## anatase titania (space group I4₁/amd, No. 141), N_{O}-N_{O} complex, charge -1, spin 1/2, about C1 symmetry, nucleus: O with 3 Ti at 1.92 to 2.00 Å, 2.75 Å from the atom with the most spin
PBEsol on HSE06 geometries results
remark: this charge is never the stable one
¹⁷O isotropic hyperfine coupling constant: -6.96 MHz
electron–nuclear dipolar coupling constant T for ¹⁷O (A∥ = A_iso + 2T): -6.79 MHz
nuclear quadrupole coupling constant of ¹⁷O: -0.70 MHz
Voronoi spin population of the atom: 0.043 electrons

## cubic Y2O3 (space group Ia-3), Co on Y's site, on the Y site with 6 O neighbours at a mean 2.28 Å, net spin 6 μB at charge +2 and 5 μB at charge +1, in a metastable form at charge +1
DD-r2SCAN results
remark: the same atoms are lower as another defect; the spin is unsure
ε(2+/+) − Ev: 1.40 eV
Ec − ε(2+/+): 5.42 eV